Calculated properties

r²SCAN predicts that tetragonal Ag-In compound Ag4In (I4/m) has a D(E) averaged from about 0.4 eV below to about 0.4 eV above EF of 0.268 states/eV per atom.
HSE gives rhombohedral CoO8Cl2 (R-3) (remark: doubtful: differences from other cells or methods may come from unequal k-meshes, smearings or other settings) a harmonic average of the effective mass of holes over crystal directions of 5.070 m₀.